DFT results

crystal; space group; case; method; energy of substitution [eV]
Pb5Sn2S5Se2; Cm; Ga substituting for Pb (site 1 of 5), 1 in 15; HSE06; 0.93